Within GGA-PBE, tetragonal Ga5AsSb4 (space group I-4m2) ((110) plane strained biaxially by -1%) is found to have a lattice strain Δd/d0 of the (110) planes of 0.868 %.

tetragonal HfZrSi2O8 (space group I-4m2) ((110) plane strained biaxially by -0.5%) was studied in GGA-PBE, where its lattice strain Δd/d0 of the (110) planes equals 0.583 %.

Within GGA-PBE, tetragonal Co2NiSi6 (space group I4/mmm) ((110) plane strained biaxially by -0.8%) is found to have a lattice strain Δd/d0 of the (110) planes of 0.994 %.

TiNi15Al4 (space group P4/mmm) (-0.75% biaxial strain in the (110) plane) was studied in GGA-PBEsol, where its lattice strain Δd/d0 of the (110) planes equals 0.559 %.